## H-decorated O vacancy near the interface of amorphous HfO2 on amorphous Al2O3, depth in a-Al2O3 = 5.0 Å, relative to interface 1
HISS results
remark: one site in one model; one charge is only metastable; the glass itself may hold the carrier; the passivant doesn't stay bonded at the defect; includes a wider rearrangement of the stack; an unsure charge correction; its depth differs with its charge; the same calculation in HSE06 missed its lab check
transition level above valence band of amorphous HfO2 (+3/+2): 6.83 eV

## an O vacancy with added Cl near the interface of amorphous HfO2 on amorphous SiO2, 2.7 Å into the amorphous HfO2 from interface 1
r²SCAN results
remark: one site in one model; one charge is only metastable; the glass itself may hold the carrier; the same calculation in HSE06 missed its lab check
transition level above valence band of amorphous HfO2 (+2/+1): -0.11 eV